DFT results

free-standing (011) slab of polar orthorhombic (Pca21) HfO₂ with 8 cation layers, spontaneous polarization along c, positive termination takes up 2 OH⁻ and negative termination 2 H⁺, both per 37 Å²; r2SCAN+rVV10 (remark: not checked against measurements; it may have no barrier to the lower form; only metastable); relaxation of the metal-layer spacing d_1,2 compared with the bulk crystal (first layer on the positive side of the polarization): -15.4 %; relaxation of the metal-layer spacing d_2,3 compared with the bulk crystal (first layer on the positive side of the polarization): 3.6 %; relaxation of the metal-layer spacing d_3,4 compared with the bulk crystal (first layer on the positive side of the polarization): -4.7 %; relaxation of the metal-layer spacing d_4,5 compared with the bulk crystal (first layer on the positive side of the polarization): -4.3 %; relaxation of the metal-layer spacing d_5,6 compared with the bulk crystal (first layer on the positive side of the polarization): -3.3 %; relaxation of the metal-layer spacing d_6,7 compared with the bulk crystal (first layer on the positive side of the polarization): 1.0 %
a free-standing (111) film of 8 cation layers cut from non-polar orthorhombic (Pbcn) ZrO2, indexed on a 5.0 × 5.6 × 5.2 Å cell, bare; r2SCAN+rVV10 (remark: this method missed its lab check; the Pbcn crystal isn't quite a minimum; it may have no barrier to the lower form; only metastable); percentage change from bulk in the separation of cation layers 1 and 2 (labelled from the surface inwards, mean of upper and lower faces): 0.4 %; percentage change from bulk in the separation of cation layers 2 and 3 (labelled from the surface inwards, mean of upper and lower faces): 0.4 %; percentage change from bulk in the separation of cation layers 3 and 4 (labelled from the surface inwards, mean of upper and lower faces): 0.2 %; percentage change from bulk in the separation of cation layers 4 and 5 (labelled from the surface inwards, mean of upper and lower faces): 0.2 %
M-phase (P21/c) Hf₀.₅Zr₀.₅O₂ (010) film with 6 layers of metal ions and vacuum on both sides, 1 HF adsorbed on each side of the slab per 27 Å² cell, alternating Hf and Zr cation planes; r2SCAN+rVV10 (remark: not checked against measurements); percentage change from bulk in the separation of cation layers 1 and 2 (labelled from the surface inwards, mean of upper and lower faces): 0.1 %; percentage change from bulk in the separation of cation layers 2 and 3 (labelled from the surface inwards, mean of upper and lower faces): 0.3 %; percentage change from bulk in the separation of cation layers 3 and 4 (labelled from the surface inwards, mean of upper and lower faces): -0.1 %